Computed values

Crystal & System & Method & Remark & Length of the shortest bond formed by the H atom, with Ti [Å] & QTAIM atomic charge of H [e] \\
\hline
interstitial H in a stack of orthorhombic Hf0.5Zr0.5O2 between TiN(111) electrodes with 5.6 more O per nm² & 2.6 angstrom beneath interface no. 1 within the electrode, 6.3×10¹³ per square centimetre & r2SCAN & one site in one model & 1.74 & -0.42 \\